monoclinic HfO2 [P21/c], (In_{Hf}–H_{i}) defect complex, total spin moment of 1 μB in the -1 charge state and 0 μB in the -2 charge state, with a metastable structure in the -2 charge state by r2SCAN (remark: one charge is never the lowest (negative U); the pair isn't bound at some charges; one charge would lose its carrier to a band; such barriers missed their lab check, and real ones can be far lower) -> electron capture barrier Eb (classical, CCD, initial charge state q = -1) 0.33 eV
In-Ga-Zn oxide (amorphous, 3:2:1 metal atomic ratio), O atom (bonded to 3 In and 1 Zn; 3.88 Å from the defect) at an O vacancy (charge +2; the missing O was bonded to 1 In, 2 Ga and 1 Zn; nearest metals Zn at 2.4 Å, Ga at 2.5 Å, In at 2.8 Å, Ga at 2.9 Å and Ga at 3.5 Å) by r2SCAN (remark: not checked against measurements; a learned potential made the glass; without the cell's charged background, about 0.2 eV higher per unit of positive charge; with the core hole its sign may differ) -> initial-state ΔBE(O 1s) vs. the O mean in the defect-free film 0.20 eV, initial-state oxygen 1s core-electron binding energy minus that of the same atom without the defect -0.05 eV
the reaction ScCp2Cl* → ScCp2* + Cl* on Al/Sc-terminated Al3Sc(111) precovered with 2.5 (Cp) per nm², 2.03 nm² cell by rev-vdW-DF2 (remark: this method missed its lab check on clean surfaces' barriers; an adsorbed state may be short-lived; the surface itself rearranges) -> reaction barrier measured from the adsorbed reactant 0.83 eV
monoclinic InGaZnO4 [P2/m], Co_{Ga}, Ga and Zn ordered in rows, charge -1, spin 3/2, about Cs symmetry, nucleus: Zn with 4 O at 1.94 to 2.01 Å, 3.31 Å from the atom with the most spin, mean of 2 alike by HSE06 (remark: the isotropic part lacks core polarization) -> zinc-67 hyperfine interaction along the principal axis of weakest coupling 0.51 MHz, ⁶⁷Zn HFC tensor eigenvalue of intermediate magnitude 0.78 MHz, largest-magnitude principal value of the ⁶⁷Zn hyperfine tensor 1.05 MHz